{"compound": "wurtzite gallium nitride", "system": "nitrogen-vacancy-assisted migration of nitrogen-site phosphorus, path: the lowest for long-range travel, charge +1", "method": "DD-r2SCAN", "remark": "a rival form or path lies close; not checked against measurements", "lowest eigenvalue of the saddle-point elastic dipole tensor relative to the orientation-averaged ground state (positive for lattice expansion) [eV]": -3.9, "second-largest eigenvalue of the migration dipole tensor P_sad − ⟨Pgs⟩, ground state averaged over its orientations, positive sign for dilation [eV]": 0.0, "ΔP_max, largest principal elastic dipole of the transition state after subtracting the orientation-averaged ground-state dipole (positive for dilatation of the crystal) [eV]": 14.4}
{"compound": "decomposition of surface-bound BH₂Cl to surface-bound BH₂ and chlorine adatom on Co(0001)", "method": "harmonic transition-state theory on optB88-vdW//rev-vdW-DF2", "remark": "the same calculation in rev-vdW-DF2 missed its lab check on barriers", "log10 of the forward rate coefficient in s⁻¹ at 200 °C": 10.6, "log10 of the forward rate coefficient in s⁻¹ at 300 °C": 11.0, "log10 of the forward rate coefficient in s⁻¹ at 400 °C": 11.4, "log10 kb (s⁻¹ per site, unit coverages) at 300 °C": 7.8, "reactive sticking coefficient at 300 °C (log10)": 0.0}
{"compound": "CH₂CHC(O)CHCCC_ads on iridium (211)", "method": "rev-vdW-DF2", "shortest adsorbate-to-substrate C–Ir bond distance [Å]": 1.94, "shortest adsorbate-to-substrate O–Ir bond distance [Å]": 2.05, "longest C-C bond length in the adsorbate [Å]": 1.47, "d(C–O) in the adsorbate [Å]": 1.30}
{"compound": "thermal ALD of RhAl on Al/Rh-terminated RhAl(110) from Rh(C2H4)2Cp, then Al(N(CH3)2)3, then H2", "system": "doses: 10 Pa for 2 s then 100 Pa for 10 s then 100 Pa for 10 s, with 5 s purges", "method": "a mean-field microkinetic model on rev-vdW-DF2 (worse than guessing on published processes)", "remark": "this model missed its lab check; the model has no sink for the precursor's carbon, so any that stays limits growth; no sign that the precursor is stable; the precursor may go on decomposing, so the real window may end far lower; the film may be impure; by-products leave only because the model's crowding weakens their binding", "maximum deposition temperature within the ALD window, scanned from 50 to 400 °C [°C]": 275}
{"compound": "RuAl", "space_group": "Pm-3m", "system": "randomly placed Mo atoms on Al sites, 6.1 per 100 lattice sites, or 12% of the Al sites, atoms at rest, averaged over directions", "method": "LDA + Kubo-Greenwood on PBEsol geometries", "remark": "not checked against measurements", "residual (zero-temperature) resistivity [micro-ohm cm]": 36.2, "concentration-normalised residual resistivity of the defects [μΩ cm per % of sites]": 5.9}
{"compound": "SiO₂ on the polar planes of GaN", "system": "O atom (bonded to 3 Si at 1.75 to 1.82 Å; 4.6 Å from the defect's centre; 4.4 Å into the amorphous SiO2 from the interface at the Ga face (0001) of GaN) at an O vacancy (charge +2; 3.6 Å into the amorphous SiO2 from the interface at the Ga face (0001) of GaN) in a stack", "method": "HSE06 hybrid DFT", "remark": "one small model of the interface; atoms move off their sites", "IAO atomic charge of oxygen in the electronic ground state [e]": -0.84}
{"compound": "bare Ru(0001) surface", "system": "(dimethylamino)trimethylsilane adsorbed, 1.01 nm² surface unit cell", "method": "RPBE//r2SCAN+rVV10", "remark": "not checked against measurements", "energy of molecular adsorption, with negative values meaning bound [eV]": 0.72}
{"compound": "the gas-phase dissociation SnFBr3 → SnBr3 + F", "method": "ωB97M-V//ωB97X-D3(BJ)", "remark": "not checked against measurements", "dissociation energy at 0 K [eV]": 4.54}